C12H8Br2MnN4 (space group Pnnm) was studied in r²SCAN+rVV10, where its m_e* along c equals 1.6 mₑ, its electron effective mass m_e* along the a direction equals 6.7 mₑ and its m_e* along b equals 31 mₑ.
ZnGaCr4S8 (space group F-43m, cubic) was studied in r²SCAN, where its site-projected magnetic moment of Cr equals 2.83 Bohr magnetons.
Li2SrZnF6 (space group R3) was studied in r²SCAN, where its theoretical lowest direct bandgap equals 6.25 eV.
Within r²SCAN, Sr2Cu(SeO3)3 (space group P-1, triclinic) is found to have a bulk modulus K of 48 GPa.
CaZrN2 (space group R-3m, rhombohedral) was studied in r²SCAN, where its m_h (∥ ab) equals 0.43 mₑ and its hole effective mass along c equals 0.97 mₑ.
Within r²SCAN, Pb2VO2(SeO3)2Cl (space group P21, monoclinic) is found to have a hull distance of 0.0 meV atom⁻¹, a cohesive energy E_c of 4.28 eV atom⁻¹, a D_calc of 5.88 g/cm^3 and a DFT+SOC formation energy of -1.417 eV atom⁻¹. Experiment gives Pb2VO2(SeO3)2Cl (monoclinic) a density of 5.926 g/cm³ (calculated from X-ray cell).
BiTiNbO6 (space group P-31c, trigonal) was studied in r²SCAN, where its EFG V_zz (Bi) equals -6.65 ×10²¹ V/m², its η of the EFG at Bi equals 0.00, its size of the Bi NMR quadrupolar coupling C_Q equals 67.9 MHz, its highest Bi NQR frequency equals 11.3 MHz, its EFG V_zz (Ti) equals 0.38 ×10²¹ V/m² and its η of the EFG at Ti equals 0.00.
Ag3BrCl2 (space group Cc, monoclinic) was studied in r²SCAN+rVV10, where its E_f equals -0.56 eV atom⁻¹.